Calculated properties

HfZrCo<sub>2</sub>Ni<sub>2</sub>Zn<sub>2</sub> in P-4m2 by GGA-PBEsol → V/N 13.3 Å3/atom